| crystal | system | functional | remark | A_iso(¹¹⁵In) [MHz] | ¹¹⁵In anisotropic HF coupling A_aniso (A∥ = A_iso + 2A_aniso) [MHz] |
|---|---|---|---|---|---|
| bixbyite In2O3 | (Ga_In–Mo_In) defect complex, charge +1, spin 1, on the In site with 6 O at a mean 2.18 Å and the In site with 6 O at a mean 2.19 Å, about C1 symmetry, nucleus: In with 6 O at 2.12 to 2.25 Å, 3.32 Å from the atom with the most spin | PBEsol on HSE06 geometries | not a gapped ground state in this method; the isotropic part lacks core polarization | 196 | 1.91 |